Calculated properties

monoclinic hafnium dioxide, W_Hf–Lu_Hf pair, charge 0, spin 1/2, about C1 symmetry, nucleus: Hf with 7 O at 2.04 to 2.32 Å, 3.41 Å from the atom with the most spin / HSE06 / site spin magnetisation (Voronoi-cell integration) 0.007 electrons / atomic d spin population ρ_d (PAW sphere) 0.007 electrons